Simulation summary

Compound  Space group  Case  Functional  Remark  Result
permingeatite (Cu₃SbSe₄)  -  -  BLYP  -  DOS within ~0.4 eV of EF 0.381 states/eV per atom
MnCoGa2  P4/mmm  neutral Co vacancy, 32-atom cell  r²SCAN  doubtful  DOS within ~0.4 eV of EF 0.522 states/eV per atom; spin polarization near EF -13.12 %; total spin magnetic moment of the cell 21.83 μB; maximum local spin moment 3.450 μB